Calculated properties

compound	space group	system	functional	ionization energy [eV]
PbO2	C2/m	(110) slab, 8.8 Å slab	optB86b-vdW	6.9
CaTiN2	Pmmn	(100) slab, 9.0 Å slab	r2SCAN+rVV10	3.8
In2GaAlTe4	I-42m	(100) slab, 12.4 Å slab	HSE	5.4
CsRb4F5	C2/m	(010) surface, 8.0 Å film	GGA-PBEsol	5.3